{"compound": "a-SnO2", "system": "Cl_{i} defect, site-averaged, EF at the VBM, chemical potential referenced to molecular Cl2", "method": "r2SCAN", "remark": "the same calculation in HSE06 failed its lab check; a learned potential made the glass", "E_form for charge state +1 [eV]": 0.70, "E_form for charge state 0 [eV]": 2.10, "E_form for charge state -1 [eV]": 3.07}
{"compound": "a-InGaZnO4", "system": "P_{Ga} defect, averaged over sites, EF = E_VBM, μ_P from black P, μ_Ga from α-Ga", "method": "r2SCAN", "remark": "the same calculation in HSE06 failed its lab check; a learned potential made the glass; only 1 of 6 sites gave a value", "E_form for charge state +1 [eV]": -1.63}